Simulation summary

| formula | symmetry | system | theory | remark | result |
|---|---|---|---|---|---|
| gas-phase reaction of Pt(CH3)2(CO)2 with NH3 giving the oxidative-addition product PtH(CH3)2(NH2)(CO)2 | - | - | ωB97M-V//ωB97X-D3(BJ) | - | Eckart tunneling factor at the highest transition state (100 °C) 4.3; Eckart tunneling factor at the highest transition state (200 °C) 2.3; Eckart tunneling factor at the highest transition state (300 °C) 1.7; Eckart tunneling factor at the highest transition state (400 °C) 1.5 |
| amorphous SiO2 with 4.1 OH per nm² | - | reaction EtOH → OEt* + H* (by O-H scission, opening one of the surface's Si-O bonds; EtOH = ethanol), 1.45 nm² cell | optB88-vdW//r2SCAN+rVV10 | not checked against measurements; one patch of a glass that a learned potential made; the slab has a lower form | reaction energy (from the separated reactants to the adsorbed products) -0.86 eV |
| amorphous TiO2 with 4.1 OH per nm², carrying the product of O-H* + Ru(PhEt)(Et-chd) → O-Ru(PhEt)(Et-chd·H)* | - | reaction Ru(PhEt)(Et-chd·H)* + H2 → RuH(PhEt)* + Et-chd·H2, 1.46 nm² cell | r2SCAN+rVV10 | not checked against measurements; one patch of a glass that a learned potential made; the precursor's own reaction is doubtful | reaction energy (from the separated reactants to the adsorbed products) -0.13 eV; reaction energy (from the separated reactants to the separated products) 0.57 eV; reaction energy (from the separated reactants to the separated products, with the surface annealed) -0.03 eV; desorption energy of the gaseous product 0.70 eV |
| the Ni adatom on Al/Ni-terminated D513 Ni2Al3(11-20) | - | ideal cut | RPBE + transition-state theory with r2SCAN vibrations | the same calculation in r2SCAN missed its lab check on pure metals' adatoms; uses lower magnetic states in which it wasn't relaxed; this ideal face wouldn't be stable in equilibrium | log10 of the defect's own diffusion coefficient in cm²/s at 300 °C (along [001]) -19.9; log10 of the surface mass-transport diffusivity δD in cm³/s at 100 °C (along [001], stoichiometric crystal) -41.4; log10 of the surface mass-transport diffusivity δD in cm³/s at 300 °C (along [001], stoichiometric crystal) -30.2; log10 of the surface mass-transport diffusivity δD in cm³/s at 400 °C (along [001], stoichiometric crystal) -27.1 |
| (001)-oriented polar orthorhombic Hf0.5Zr0.5O2 (space group Pca2_1) between short-circuited (110)-oriented molybdenum electrodes | - | 8 cation planes thick, ordered alloy, bcc Mo strained to fit the film, abrupt single-domain model, polarization counted from cubic fluorite, with 1/2 O removed and 1/2 N added for each outermost cation at its top interface, at the bottom electrode | LDA on r2SCAN+rVV10 geometries | the same calculation in r2SCAN+rVV10 missed its lab check; includes any change in the interface's bonding | change in the electron barrier on polarization switching (pointing away from the electrode minus toward it) 0.18 eV |
| the reaction W(N(CH3)2)2* → W(N(CH3)2)* + N(CH3)2* on W(110) | - | - | harmonic transition-state theory on rev-vdW-DF2 | this method missed its lab check on barriers | log10 of the forward rate constant in s⁻¹ (200 °C) 0.0; log10 of the forward rate constant in s⁻¹ (300 °C) 2.3; log10 of the forward rate constant in s⁻¹ (400 °C) 3.9; log10 of the backward rate constant in s⁻¹ (300 °C, per site at unit coverages) 9.0 |
| OH-terminated m-HfO2(-111) (terminal OH: 2.3 nm⁻², bridging OH: 2.3 nm⁻²) | - | Br atom (in Br2Hf; bonded to Hf, and to Hf of the surface; accepting an H bond from O) of the adsorbed product of the step O-H* + O-HfBr3* → (O)2HfBr2* + HBr (earlier: HfBr4 binds at O-H and loses Br as HBr), coverage = 0.76/nm2 | r2SCAN+rVV10 | the product may have lower forms | bond length Br-Hf 2.72 Å; bond length Br-Hf (to the surface) 2.93 Å; hydrogen-bond length from H to its acceptor (accepted from O) 2.55 Å; height above the adsorbate-free surface's top heavy atom 1.1 Å |
| amorphous In-Ga-Zn oxide (In:Ga:Zn = 5:1:3) | - | Ga atom (bonded to 4 O; 3.81 Å from the defect) at an O vacancy (charge +2; the missing O was bonded to 3 In and 1 Zn; nearest metals In at 2.3 Å, In at 2.3 Å, Zn at 2.6 Å, In at 2.6 Å and In at 3.7 Å) | DFT (r2SCAN) | not checked against measurements; a learned potential made the glass; without the cell's charged background, about 0.2 eV higher per unit of positive charge; with the core hole its sign may differ | initial-state Ga 1s binding-energy shift (relative to its element's mean in the defect-free film) 0.31 eV; initial-state Ga 1s binding-energy shift (relative to the same atom without the defect) 0.00 eV |
| clean, 2×1-reconstructed (001) face of silicon | - | band of the antisymmetric C-H stretch of CH3 bonded to Si (2 modes per cell) at the reacting site after the step SiH3CH3(g) → SiH2CH3* + H* (at neighbouring atoms of two dimers in one row (bare Ge and bare Ge)), 2.4 nm² per periodic cell | r2SCAN+rVV10 | the product may have lower forms | mean length of the stretching bonds 1.094 Å; Cartesian force constant between the bond's two atoms (along the bond) 30.1 eV/Å² |
| a-SiOCN containing 11 at.% H (Si40O40N18C10H14 cell) | - | reaction Si-N + NH3 → Si-NH2 + H-N of one molecule with one Si-N bond, attack on one representative Si center with 2 O, 1 N and 1 C neighbors, breaking its 1.73 Å bond to the N that bridges 3 Si at 116° and 118° to that bond | r2SCAN on r2SCAN+rVV10 geometries | barely checked against measurements; the glass is a bond-switching model; probably about 0.2 eV too low, to judge by coupled cluster on molecules; the attacked bond doesn't fully break; a higher saddle may lie on the way | transition-state energy (relative to the free gas and the empty glass) 2.45 eV; activation barrier (from the molecule's lowest state beside the bond) 2.86 eV |
| 4H-SiC | No. 186 | platinum incorporated on the silicon sublattice, 4H polytype, Si(h) site, q = +2, no phonon-carrier scattering, defect concentration 1×10²⁰ cm⁻³, directionally averaged | HSE06 (partly with r2SCAN force constants) + T-matrix and Boltzmann transport | the same calculation in r2SCAN missed its lab check on dopants that give free carriers; from a small supercell, whose images affect the defect strongly | lattice thermal conductivity at 300 K (with only the defect's mass change) 143 W/(m K) |
| gas-phase dissociative ionization e⁻ + Si(nBu)F3 → SiF3⁺ + nBu + 2 e⁻ | - | - | ωB97M-V//ωB97X-D3(BJ) | not checked against measurements | thermochemical threshold energy at 0 K 13.29 eV |